Computed values

* CB4Cl6O (#160): HSE06+D3 computed smallest direct gap 5.484 eV
* TiMoMn4 (#216), (001)-plane biaxial strain: +1.6%: DFT (PBEsol) (remark: doubtful: the average over energy may be far from the value at the Fermi level itself, and can even change the other way) density of states within about 0.2 eV of the Fermi energy 1.592 states/eV per atom
* Ba2CdSeO6 (Fm-3m): PET-OMat-S (machine-learned potential) arithmetic mean of the Voigt and Reuss shear moduli 56.21 GPa, modulus of elasticity (Hill average) 144.2 GPa, elastic constant C11 182.9 GPa, elastic constant C12 74.40 GPa, elastic constant C44 57.56 GPa, νH 0.283
* Mg2SbAs3 (#36): DFT (PBEsol) hole eff. mass (directional harmonic avg.) 0.268 m₀
* GaBiSe (#166): rev-vdW-DF2 computed bandgap 0.00 eV
* Zr3Ti2Si3 (#63): PET-OMat-S (machine-learned potential) volume per atom 18.0 Å³/atom
* Cr3Co (Pm-3n): PBEsol+DMFT maximum dynamically screened moment of a d shell in the paramagnetic state 0.358 μ_B, maximum short-time (τ = 0) d-shell moment 1.995 μ_B, quasi-particle mass in units of the bare band mass 1.476
* In2Al3As3Sb2 (#44): HSE06 hybrid DFT cell parameter a 4.261 Å, b-axis lattice constant 4.262 Å, lattice constant c 30.20 Å, calculated density 4.716 g/cc, mean nearest-neighbor separation 2.575 Å, minimum first-shell distance around In 2.641 Å
* CoPt2Ni5 (#139): DFT (PBEsol) computed bandgap 0.00 eV
* CaFeOTe (#11), (001)-plane biaxial strain: +1%: DFT (PBEsol) largest local spin magnetic moment μ_spin 3.126 μ_B, ΔE vs. the undeformed cell 1.413 meV per atom, mean in-plane normal stress in the tension-positive convention 1.258 GPa
* FeCoPCl (#25): r2SCAN meta-GGA density of states within about 0.2 eV of the Fermi energy 0.617 states/eV per atom, Fermi-surface average of vF 2.441 10⁵ m/s
* WC-type NbN (P-6m2), +2.25% shear strain between [1-100] and [0001]: CHGNet 0.3.0 (machine-learned potential) ΔE vs. the undeformed cell 1.124 meV per atom, shear stress σs 1.517 GPa
* Cr2TaMoC4 (#25), under uniaxial strain of +1.5% in the [010] direction: HSE06 hybrid DFT density of states within about 0.2 eV of the Fermi energy 0.288 states/eV per atom
* Ir4HgAl3 (P4/mmm), on the lattice of Ir4HgGa3: DFT-LDA density of states within about 0.2 eV of the Fermi energy 0.392 states/eV per atom
* BaBiCuTe3 (#63): HLE16 me* 0.21 m₀
* Au2InBi (#123): HSEsol (remark: without LO-TO splitting) highest-frequency Γ mode without LO–TO splitting 118 cm-1